Calculated properties

KLiTe (P4/nmm) was studied in DFT-HSE06 (remark: doubtful), where its directional harmonic mean hole mass ⟨1/mh*⟩⁻¹ equals 0.651 m_0.